DFT results

Al$_{2}$Rb$_{2}$As$_{2}$O [C2/m] | PBEsol | transverse speed of sound in a polycrystal: 2.441 km/s | elastic Debye temperature: 279.9 K
SnGa$_{2}$ZnN$_{4}$ [Pm] | r2SCAN | transverse speed of sound in a polycrystal: 3.709 km/s | elastic Debye temperature: 531.3 K
Cu2ZnTiS2Se2 [Aem2] | PET-OMat-S (machine-learned potential) | transverse speed of sound in a polycrystal: 1.900 km/s | elastic Debye temperature: 231.9 K
Sr$_{6}$AsP$_{2}$At$_{3}$ [C2/c] | PET-MAD-S 1.6 (machine-learned potential) | transverse speed of sound in a polycrystal: 1.735 km/s | elastic Debye temperature: 172.1 K